First-principles data

Within r2SCAN+rVV10, one triplet O2 molecule in glassy SiO2 of low density (static structure, most stable location in one simulation box, center-to-nearest-atom distance in undisturbed glass: 3.25 Å, shortest O···O contact: 3.19 Å) (remark: the glass is a bond-switching model; the search can miss sites where the gas takes an electron or reacts) is found to have a total Bader charge of the molecule of -0.01 e, a guest-to-free-molecule spin moment ratio of 1, a bond distance within the molecule of 1.224 Å, a largest shift in position of a host atom of 0.02 Å and a strain energy of the glass network of 0.00 eV.

Within PBEsol on r2SCAN geometries, a recoiling N atom in Si3N4 (β-Si3N4 structure, off the threefold axes, bonded to 3 Si, 182-atom cell at 0 K, kicked along [-0.03 -0.1 0.13 1], 60° from pointing at a bonded neighbour, on a line that passes 0.3 Å from the Si atom 3.4 Å ahead, one trajectory after a recoil of 56.3 eV) (remark: not checked against measurements) is found to have a stored energy of the relaxed damage of 9.85 eV.

Within scalar-relativistic LDA, a pair of neutral Sc and Ti atoms in vacuum (lowest electronic state found, relative to the separated-atom limit) (remark: not checked against measurements) is found to have an E_int at R = 0.2 Å of 8834.1 eV, an E_int at R = 0.25 Å of 5551.4 eV, an E_int at R = 0.3 Å of 3635.9 eV, an E_int at R = 0.35 Å of 2457.8 eV, an E_int at R = 0.4 Å of 1709.6 eV and an E_int at R = 0.45 Å of 1228.9 eV.

A surface In atom (bonded to 3 O, and to Ru of the adsorbate; 0.7 Å below the adsorbate-free surface's top heavy atom) beside intact adsorbed RuCp2 on InGaZnO4 (amorphous, bare surface) (surface coverage 0.86 nm⁻²) was studied in r2SCAN ΔSCF on r2SCAN+rVV10 geometries (remark: its lab check passed, but had no case like this; one small patch, and a learned potential made the glass; a bond of the surface opens), where its ΔE_B(In 3d5/2) relative to the substrate line equals -0.39 eV, its In 3d5/2 BE shift from the substrate line (initial-state part only) equals -0.19 eV and its relaxation contribution to the In 3d5/2 chemical shift with respect to the substrate peak equals -0.20 eV.

Within harmonic transition-state theory on r2SCAN+rVV10//rev-vdW-DF2, the reaction HMe-amd* → Me-amd* + H* on Al/Ir-terminated IrAl(110) (HMe-amd: N,N'-dimethylacetamidine, Me-amd: N,N'-dimethylacetamidinate) (remark: the same calculation in rev-vdW-DF2 missed its lab check on barriers) is found to have a log10 of the forward rate coefficient in s⁻¹ at 200 °C of 11.5, a log10 of the forward rate coefficient in s⁻¹ at 300 °C of 12.1, a log10 of the forward rate coefficient in s⁻¹ at 400 °C of 12.5, a log10 of the reverse reaction rate per site in s⁻¹ at unit coverages and 300 °C of 3.9 and a base-10 logarithm of the reactive sticking coefficient at 300 °C of 0.0.

gaseous Ir(NMe2)3 (name: tris(dimethylamido)iridium) was studied in PBE0-D3(BJ)//ωB97X-D3(BJ) (remark: not checked against measurements), where its vertical IE equals 6.57 eV, its adiabatic IE equals 6.57 eV, its electron affinity (adiabatic) equals -0.09 eV and its first VDE of the corresponding monoanion equals 0.92 eV.

the gas-phase reaction BMeF2 → BF2 + Me was studied in a collision-limit estimate on CCSD(T)//PBE0-D3(BJ) (remark: not checked against measurements), where its log10 of the upper limit to the high-pressure-limit rate constant (s⁻¹) at 200 °C equals -32.2, its log10 of the upper limit to the high-pressure-limit rate constant (s⁻¹) at 300 °C equals -23.4 and its log10 of the upper limit to the high-pressure-limit rate constant (s⁻¹) at 400 °C equals -17.2.

Within r2SCAN+rVV10, S adsorbed on clean Mo(110), coverage 3.6 nm⁻² (0.84 nm^2 surface supercell) (remark: this method missed its lab check on level shifts) is found to have a work function (WF) of 4.92 eV and a work function shift with respect to the unmodified surface of 0.26 eV.

Within r2SCAN+rVV10//rev-vdW-DF2, the reaction CNH2* → NH2* + C* on Si-terminated ZrSi2(021) (axes c < a < b) (remark: the same calculation in rev-vdW-DF2 missed its lab check) is found to have an activation energy from the adsorbed reactant of 0.51 eV.

Al2O3/GaN(0001) interface with a nearby oxygen vacancy (interface 1, GaN (0001) (Ga face)/amorphous Al2O3, d = 4.8 Å into the Al2O3, site bonded to 3 Al atoms) was studied in HISS (remark: one site in one model; shallow levels aren't counted; a lower structure may be missing), where its lowest-energy charge state with the Fermi level at the GaN valence band edge equals 2 e and its stable charge state at the CBM of GaN equals 0.00 e.

wurtzite-type Al0.67Sc0.33N doped with calcium on 4.17% of the cation sites and oxygen on 4.17% of the anion sites (single-domain, fully relaxed Al30Sc16Ca2N46O2 supercell, one special quasi-random structure) was studied in r²SCAN (remark: not checked against measurements), where its C11 equals 295 GPa, its C12 equals 150 GPa, its C13 equals 129 GPa, its C33 equals 186 GPa and its C44 equals 102 GPa.

a shorted capacitor of polar (Pca21) HfO2 (001) between RhAl(110) electrodes (8 cation planes thick, CsCl-type RhAl strained to fit the film, abrupt single-domain model, polarization counted from cubic fluorite) was studied in TASK on r2SCAN+rVV10 geometries (remark: the same calculation in r2SCAN+rVV10 missed its lab check; includes any change in the interface's bonding), where its change in electron barrier height on polarisation reversal (pointing away from the electrode minus towards it) equals -0.43 eV.

Within HSE, interstitial Cr in rutile GeO2 [P42/mnm] (remark: a lower state may be missing; this method missed its lab check on levels) is found to have a 0–0 transition energy for hole capture starting from charge state +2 of 3.09 eV, an E_rel (h⁺ capture at q = +2) of 2.00 eV, an average vibrational quantum for hole capture by a center of charge +2 of 57 meV, a lower bound on the Huang–Rhys factor S for hole capture in charge state +2 of 35.1, a classical barrier ΔE_b for non-radiative hole capture in the +2 charge state of 0.15 eV and an E_em (radiative h⁺ capture, initial charge +2) of 1.09 eV.

Within r2SCAN+rVV10, the reaction Al-N + H2 → Al-H + H-N of one molecule with one Al-N bond in AlN with an amorphous structure (single reaction site chosen for low E_product, 1.79 Å bond, first shell of attacked Al: 4 N, of leaving N: 3 Al, θ at N = 107° and 136° relative to the bond) (remark: a learned potential made the glass; the attacked bond doesn't fully break) is found to have a zero-point energy (ZPE) contribution to the transition state energy, referenced to the isolated molecule and the empty glass of 0.21 eV.

Within LAK on r2SCAN geometries, the 32 In atoms in a-In–Ga–Zn–O with cation ratio In:Ga:Zn = 4:2:3 (defect-free quenched configuration #1) (remark: such values missed their lab check, which had only other elements; a learned potential made the glass) is found to have a ¹¹⁵In C_Q magnitude averaged over all sites of 193 MHz, a ¹¹⁵In QCC C_Q (mean magnitude over the 14 atoms with an oxygen coordination number of 5) of 195 MHz and a ¹¹⁵In QCC C_Q (mean magnitude over the 17 atoms with an oxygen coordination number of 6) of 181 MHz.

Within ωB97X-D3(BJ), gaseous Al(CH3CH(CH3)O)F2 is found to have a dipole moment of 2.54 D.

RhCl(CO)2 adsorbed on the Rh(111) surface was studied in RPBE//rev-vdW-DF2 (remark: the same calculation in rev-vdW-DF2 missed its lab check on binding energies), where its harmonic Gibbs free energy of adsorption at 10 Pa and 200 °C equals -0.51 eV, its harmonic Gibbs free energy of adsorption at 10 Pa and 300 °C equals -0.23 eV and its harmonic Gibbs free energy of adsorption at 10 Pa and 400 °C equals 0.06 eV.

The band of the Al-O stretch of OH bonded to two Al (mixed with the motion of the slab's own bonds; one mode per cell) at the reacting site after the step O-HfCl3* + H2O → O-HfCl2(OH)* + HCl (earlier: HfCl4 binds at O-H and loses Cl as HCl) on hydroxylated α-Al2O3(0001) (15.3 bridging OH/nm²) (supercell cross-section 1.4 nm²) was studied in rev-vdW-DF2 (remark: such values missed their lab check in r2SCAN+rVV10; the product may have lower forms; less sure, as it couples to atoms that were held), where its harmonic wavenumber equals 684 cm-1.

tetragonal (P42/nmc) ZrO2 with Si on 6.25% of the cation sites and uncompensated vacancies on 3.12% of the O sites (stress-free, one quasi-random Zr30Si2O62 cell) was studied in r2SCAN+rVV10 (remark: this method missed its lab check), where its energy difference from the polar Pca2_1 phase, E − E(Pca2_1) equals -27.0 meV per formula unit.

the gas-phase dissociative electron attachment e⁻ + InMe2(OiPr) → InMe2⁻ + OiPr was studied in PBE0-D3(BJ)//ωB97X-D3(BJ) (remark: not checked against measurements), where its thermochemical reaction threshold ΔE(0 K) equals 2.11 eV.

the gas-phase dissociative electron attachment e⁻ + AlCl2(OtBu) → AlCl2 + OtBu⁻ was studied in PBE0-D3(BJ)//ωB97X-D3(BJ) (remark: not checked against measurements), where its thermochemical reaction threshold ΔE(0 K) equals 3.01 eV.

Within ωB97X-D3(BJ), gaseous SnF3(NH2)⁺ (doublet, cation of: amidotrifluorotin) is found to have a stockholder (Hirshfeld) charge on Sn of 1.09 e, a net charge on each F atom from Hirshfeld population analysis of -0.20 e, a net Hirshfeld charge on the amido (NH2) group of 0.49 e, a Hirshfeld spin population on the Sn atom of 0.04, a Hirshfeld ρ_s per F atom of 0.00 and a Hirshfeld spin population ρ_s(amido) of 0.96.

wurtzite AlN with 8.33% Sc on the cation sublattice ((0001) film, equibiaxial strain -2%, one SQS realization, cell contents Al44Sc4N48) was studied in r2SCAN+rVV10, where its ECN(Al) equals 4.0, its average first-shell bond length of Al equals 1.876 Å, its ECN(Sc) equals 4.0, its average first-shell bond length of Sc equals 2.035 Å, its ECN(N) equals 3.9 and its average first-shell bond length of N equals 1.884 Å.

C2H6O7P2²⁻ in aqueous solution (singlet, protonated at alcohol O and phosphoryl O ×2; ligand, in any protonation state: 1-hydroxyethane-1,1-diphosphonate) was studied in B3LYP-D4/C-PCM with 12 explicit outer waters, where its avg. no. of H-bonds donated to outer H₂O equals 2.7 and its avg. no. of H-bonds accepted from outer H₂O equals 11.

the gas-phase reaction Rh2Cl6 → 2 RhCl3 was studied in optB88-vdW//PBE0-D3(BJ) (remark: not checked against measurements; a ground state's spin is unsure), where its ΔH_d at 298 K (dissociation) equals 154.2 kJ mol⁻¹.

Within optB88-vdW//rev-vdW-DF2, the reaction cyclo[CCHCH(O)CHCHCH]* + O* → cyclo[CCCH(O)CHCHCH]* + OH* on Ru(10-15) (remark: the same calculation in rev-vdW-DF2 missed its lab check) is found to have an E_act vs. separately adsorbed reactants of 1.39 eV.

the reaction MnOCl(g) + e⁻ → MnCl⁺(g) + O(g) + 2e⁻ was studied in r2SCAN-D4//ωB97X-D3(BJ) (remark: not checked against measurements), where its thermochemical reaction threshold ΔE(0 K) equals 12.19 eV.

Within r2SCAN+rVV10, Al0.75Sc0.25N with 16.7% cation-site Ga doping in the layered-hexagonal (h-BN-type) phase, layers held planar (epitaxially strained to the (0001) plane of the wurtzite phase at +3% biaxial strain, single Al28Sc12Ga8N48 SQS) (remark: not checked against measurements) is found to have a cell parameter a of 3.324 Å and a c-axis length of 4.413 Å.

Within r2SCAN+rVV10, the etch step (*Si)SiF3 + H2O(g) → *SiH + SiF3(OH)(g) (H2O breaking the last Si-Si back bond; once the site has reacted with 2 HF) on Si(110) surface with each topmost Si atom bonded to one H atom (supercell cross-section 1.25 nm²) (remark: not checked against measurements; may include the relief of strain in an etched pit) is found to have a reaction energy ΔE_r (free reactants → free products) of -2.25 eV, a reaction energy from separated reactants to adsorbed products of -2.57 eV and a desorption energy E_des of the volatile product of 0.32 eV.

Within rev-vdW-DF2, the I_Ni defect 3.8 Å beneath the Si-terminated (111) surface of NiSi2 (I displaced from the lattice site after relaxation) (remark: a host atom moved far off its site; metastable, as a structure with a displaced host atom lies lower) is found to have a signed vertical distance of I above the clean slab's top atoms of -2.75 Å, an off-center displacement of I of 1.06 Å, a distance between I and the closest Si atom of 2.53 Å, an I Bader charge of -0.34 e and a max. host atom displacement of 1.22 Å.

Within GGA-PBEsol, rutile TiO2 with 2 Ti replaced by Al and 1 oxygen vacancy in a supercell of 16 formula units (most stable candidate in the search, -1% biaxially strained (101) layer with P1 symmetry, rutile prototype axes) (remark: not checked against measurements; the rutile cell can't hold a distortion that may lower it; for one orientation of the dopants; the cell is polar, so this may be a frozen ferroelectric's response; undoped rutile TiO2 comes out much too soft; includes local shifts around the defects) is found to have a formal-charge ionic polarization of 8.4 μC/cm2.

Within r2SCAN+rVV10, a free-standing (110) slab of nonpolar orthorhombic (Pbcn) Hf0.5Zr0.5O2 with 2 cation layers (orientation given in the axes of a 5.0 × 5.7 × 5.2 Å cell, Hf planes alternating with Zr planes, both faces clean) (remark: not checked against measurements; the film left that phase as it relaxed, and what it became depends on the search) is found to have an average surface M–O_2c bond length of 1.98 Å, a mean QTAIM charge of surface O with 2 nearest-neighbour cations of -1.24 e, an average surface M–O_3c bond length of 2.13 Å, a mean QTAIM charge of surface O with 3 nearest-neighbour cations of -1.32 e, an average surface M–O_4c bond length of 2.19 Å and a mean QTAIM charge of surface O with 4 nearest-neighbour cations of -1.36 e.